Within PBE, EuPdTe in P6_3/mmc is found to have a density ρ of 8.33 g/cm^3, a formation energy ΔEcp relative to the most competing phases of 2 meV/atom, an atomization energy per atom of 3.83 eV/atom and a density of states at the Fermi energy of 0.16 per eV per atom.
KAlGe in P4/nmm was studied in r2SCAN, where its atomic volume equals 25.4 Å3/atom.
Within r2SCAN, D022 MoNi3 is found to have a density ρ of 9.77 g/cm^3, a formation energy ΔEcp relative to the most competing phases of 28 meV/atom, an atomization energy per atom of 4.92 eV/atom and a density of states at the Fermi energy of 0.75 per eV per atom.
Within r2SCAN+rVV10, MnBr2 (manganese dibromide) in Pnnm is found to have an atomic volume of 25.7 Å3/atom.